Within DFT (r2SCAN), TiV6Ga (space group Amm2) is found to have an average DOS within approximately ±0.2 eV of the Fermi level of 1.167 states/eV per atom. Within MS0, CV2 (space group P-3m1) (+1.8% shear strain between [0001] and [1-100]) is found to have an average DOS within approximately ±0.2 eV of the Fermi level of 0.413 states/eV per atom, an average Fermi velocity of 2.276 10⁵ m/s, an elastic strain energy of 1.499 meV/atom and a shear stress of 2.294 GPa. Within PBEsol+SOC, In3Ir2Ag (space group P4/mmm) (on the lattice of Cd3Ir2Ag) is found to have an average DOS within approximately ±0.2 eV of the Fermi level of 0.534 states/eV per atom. Ti2RhPtGa2 (space group P-6m2) (+1.6% biaxial strain in the (0001) plane) was studied in v2-sregTM, where its average DOS within approximately ±0.2 eV of the Fermi level equals 0.545 states/eV per atom.